When BiPr (Fm$\bar{3}$m) is calculated with r²SCAN + SOC (remark: The undoped crystal's own electrons and holes change the coefficient by 10 μV/K or more up to 10²⁰ per cm³ at 300 K, up to 10²¹ at 600 K and up to 10²¹ at 900 K, and the second set's often at heavier doping and lower temperature too. Those values, of which some even have their sign reversed, hang on the overlap, and on giving electrons and holes the same relaxation time. r2SCAN can close a real gap. In the DFT code and without spin-orbit coupling, HSE06 gives these bands no gap), the carrier concentration n = p in the undoped material at room temperature is 4.7e+20 per cm³, the carrier concentration n = p in the undoped material at 600 K is 4.9e+20 per cm³ and the carrier concentration n = p in the undoped material at 900 K is 5.2e+20 per cm³.
We ran HSE06 + SOC on holes in NbSeCl3 (P2/c) and found that its maximum power factor divided by relaxation time at room temperature is 4.7 ×10¹⁰ W/(m K² s), its maximum power factor divided by relaxation time at 600 K is 8.0 ×10¹⁰ W/(m K² s) and its maximum power factor divided by relaxation time at 900 K is 8.1 ×10¹⁰ W/(m K² s).
We ran r²SCAN on ordered Sn$_{0.75}$Ge$_{0.25}$Te (R3m) and found that its temperature coefficient of the valence band edge at room temperature (fixed lattice) is -0.18 meV/K, its VBM ZPR (fixed lattice) is -4 meV and its electron–phonon renormalisation of the valence band maximum at room temperature with fixed lattice parameters is -49 meV.
We ran r²SCAN on MnS$_{14}$Si$_{2}$Y$_{6}$ (P3) and found that its average on-site force constant of Y is 115 N/m, its average on-site force constant of Mn is 84 N/m, its average on-site force constant of Si is 313 N/m and its average on-site force constant of S is 135 N/m.